First-principles data

Crystal & Space group & Functional & Conduction-band density-of-states effective mass [m_0] & Effective density of states at the conduction band edge at room temperature [cm^-3] & E_CB2 − E_CB1 [eV] & Effective mass of a hole (m*h) [m_0] & Valence-band density-of-states effective mass [m_0] & Effective density of states in the valence band at room temperature [cm^-3] \\
\hline
sodium thallium indium selenide (Na2TlInSe4) & I-4 & r2SCAN+rVV10 & 0.25 & 3.2e+18 & 1.64 & 0.73 & 0.77 & 1.7e+19 \\
RbPmMgBr6 & P-31c & r2SCAN+rVV10 & 2.3 & 9e+19 & 0.00 & 5.9 & 12 & 1e+21 \\